First-principles data

crystal & symmetry & case & theory & remark & result \\
\hline
Rb2BrI & P4/mmm & (110) surface, 14.2 Å film & HSE06@PBE & - & electron affinity 1.42 eV \\
Mg$_{2}$SSe & No. 156 & P atom occupying a Se lattice site (P$_{\mathrm{Se}}$) (site 1 of 2), 1 in 8 & DFT (PBE) & - & lattice constant a 4.114 Å; lattice constant c 13.56 Å; mean distance from the doped site to its 4 nearest neighbours 2.537 Å; change in volume per atom -0.302 % \\
cesium tetrafluorobromate & No. 12 & S atom occupying a Br lattice site (S$_{\mathrm{Br}}$) (site 2 of 2), 1 in 4 & revPBE & - & net spin moment of the cell 1 μB; largest spin moment on one atom 0.605 μB \\
Mg$_{2}$Pt$_{3}$O$_{8}$ & No. 166 & - & SevenNet-l3i5 (machine-learned potential) & - & volume 12.2 Å³/atom \\
Ti3MoSi2C6 & C2 & - & PET-MAD-S 1.6 (machine-learned potential) & - & energy of formation -0.11 eV/atom \\
ScAlN2 & P3m1 & neutral O interstitial, 36-atom cell, from the pure elements & MACE-MPA-0 (machine-learned potential) & - & defect formation energy -0.46 eV \\
W3MoO12 & P4 & Nb substituting for W (site 3 of 3), 1 in 6 & DFT (PBE) & doubtful & substitution energy -0.04 eV \\
In4GaAs5 & Imm2 & (100) surface, 4.3 Å film & DFT (PBE) & - & ionization energy 5.13 eV \\
Pt2GeSi & P4mm & (110) surface, 4.9 Å film & DFT (PBE) & doubtful: it includes the strain energy of another functional's geometry & surface energy 0.50 J/m2 \\
Si$_{2}$CGe & No. 160 & (11$\bar{2}$0) surface, 8.4 Å film & RPBE & - & work function 4.21 eV \\
HfZrTi4N6 & C2/m & neutral Ti vacancy (site 1 of 2), 24-atom cell & r2SCAN meta-GGA & - & density of states within about 0.4 eV of the Fermi level 0.335 states/eV per atom \\
In6Se5S & Cm & sheet, 2 layers & PBE0@PBE & doubtful & ionization energy 6.48 eV \\